Computed values

RaNi2(AsO4)2 (space group R-3) / r2SCAN+U / sizes of spin moments (with spin-orbit coupling, Ni): 1.71 μB
tetragonal CdIn2SnAs4 (space group I-42m, no. 121) / HSE06 / computed band gap: 0.34 eV
rhombohedral Cu3(PO4)F3 (space group R3, no. 146) / r2SCAN / electron mass (in the ab plane): 5.3 m_e / electron mass (along c): 7.2 m_e
tetragonal SrInAlTe4 (space group P4/nbm, no. 125) / r2SCAN+rVV10 shifted to the HSE06 gap / computed onset above band gap: 0.35 eV / onset of direct absorption at 10 per μm: 2.49 eV / direct absorption at 589 nm: 2.5 per μm / efficiency of an ideal solar cell 0.5 μm thick by direct absorption: 20.1 %
monoclinic C14H12MnN6O6 (space group P21/c, no. 14) / r2SCAN+rVV10 shifted to the HSE06 gap / refractive index at 589 nm (at 5° from c): 1.71 / refractive index at 589 nm (along b): 1.83 / refractive index at 589 nm (nearly perpendicular to the bc plane): 2.03
Hf2ZrCo3 (space group P4/mmm) / r2SCAN (remark: metallic, and in good metals electrons carry most of the heat) / bulk over shear modulus: 1.85 / longitudinal sound speed: 4.82 km/s / transverse sound speed: 2.70 km/s / mean sound speed: 3.01 km/s / Debye temperature: 354 K / minimum lattice thermal conductivity: 0.89 W/(m K)
triclinic C9H10AsNO4 (space group P-1, no. 2) / r2SCAN+rVV10 / elastic constant (C11): 25.3 GPa / elastic constant (C12): 12.2 GPa / elastic constant (C13): 12.7 GPa / elastic constant (C22): 24.2 GPa / elastic constant (C23): 17.2 GPa / elastic constant (C33): 21.0 GPa
tetragonal PbCuF4 (space group I4/mcm, no. 140) / r2SCAN+U / net magnetic moment: 0.00 μB per atom
Hf3TiIn2C2 (space group P3m1) / r2SCAN / electrons per atom (filled shells, In 5p): 2.3 / band centre from the Fermi level (filled shells, In 5p): -2.60 eV / electrons per atom (filled shells, C 2p): 3.3 / band centre from the Fermi level (filled shells, C 2p): -3.58 eV
orthorhombic ZrIr (space group Cmcm, no. 63) / r2SCAN / absorption of a small sphere in water (400 to 700 nm): 12 μm²/μm³ / absorption of a small sphere in water (700 to 1350 nm): 4.0 μm²/μm³
MnIr6Ga5 (space group Immm) / r2SCAN / shear modulus: 93.9 GPa / Young's modulus: 250 GPa / Poisson ratio: 0.33 / density: 15.6 g/cm³ / hydrostatic bulk modulus: 243 GPa / universal anisotropy index: 0.08
ZrS2Cl2 (space group C2/m) / r2SCAN+rVV10 / electrons per atom (filled shells, Zr 4d): 2.6 / electrons per atom (filled shells, S 3p): 4.2 / band centre from the valence band top (filled shells, S 3p): -3.13 eV / electrons per atom (filled shells, Cl 3p): 5.4 / band centre from the valence band top (filled shells, Cl 3p): -3.23 eV